{"formula": "tetragonal ZrBeP2", "sg": "I-42d, #122", "xc": "r²SCAN", "heat of formation [eV per atom]": -0.5}